Calculations on an added Al atom (bonded to 1 O at 1.82 Å, 1 C at 2.07 Å and 2 Al at 2.74 to 2.78 Å; in the electrode's outer plane) at Al on Ti's site (in the electrode's outer plane) in a stack of m-HfO2(001) between two Ti3AlC(001) contacts with LAK ΔSCF on r2SCAN geometries (remark: atoms' shifts narrowly missed their lab check; one small model of the interface; the stack's own moments are left out) yield an Al 2p CEBE (zero at EF, scale calibrated to one measured line) of 73.35 eV. Calculations on an added Al atom (bonded to 3 O at 1.79 to 1.87 Å; 3.2 Å into the monoclinic HfO2(001) from the electrode's outer plane) at Al on Hf's site (3.2 Å into the monoclinic HfO2(001) from the electrode's outer plane) in a stack of monoclinic HfO2(001) between TaN(001) electrodes with LAK ΔSCF on r2SCAN geometries (remark: atoms' shifts narrowly missed their lab check; one small model of the interface; the stack has a lower, rebuilt form; includes a wider rearrangement of the stack; atoms move off their sites; the oxide's binding energies are probably too high) yield an Al 2p CEBE (zero at EF, scale calibrated to one measured line) of 74.66 eV.